Computed values

Crystal  Symmetry  Case  Theory  Remark  Result
otherwise H-covered Si(110)  -  loss peak (mostly the Si-H stretch of SiH bonded to three Si) in the infrared difference spectrum (after less before, reacting groups only, field normal to the surface, 20 cm-1 line width) of the step PH3(g) → PH2* + H* (at two bonded surface atoms (bare Si and bare Si)), 1.3 nm² cell  r²SCAN+rVV10  the product may have lower forms  band position (harmonic approximation) 2139 1/cm
TiN (titanium nitride)  Fm$\bar{3}$m, cubic  [011] step on the (100) surface, 1 ML step without reconstruction, from vicinal (7 $\bar{1}$ 1) (w$_{terrace}$ = 10.4 Å), 2nd most stable step-edge termination at mid-range μ in PBEsol, CN_min = 3 (Ti), ΔN_N = −0.5 per period referenced to bulk and terraces  RPBE on rescaled PBEsol geometries  such dipoles came out smaller than the few measured ones  step dipole moment per repeat unit (positive when it reduces the work function) -0.220 D
amorphous GaZnO_x (Ga/Zn = 2/1)  -  O atom (bonded to 2 Ga and 1 Zn; 2.44 Å from the defect) at interstitial H (charge -1; as H on metal; nearest metals Ga at 1.6 Å, Ga at 1.9 Å, Ga at 2.6 Å, Zn at 2.7 Å and Zn at 3.2 Å)  DFT (r2SCAN)  such values missed their lab check; a learned potential made the glass; usually not the lowest form at this charge  ¹⁷O quadrupolar coupling constant C_Q 4.88 MHz; quadrupolar asymmetry 0.76
the gas-phase dissociative ionization e⁻ + CH3I → CH3 + I⁺ + 2 e⁻  -  -  r²SCAN-D4//ωB97X-D3(BJ)  -  thermodynamic threshold (T = 0 K) 12.60 eV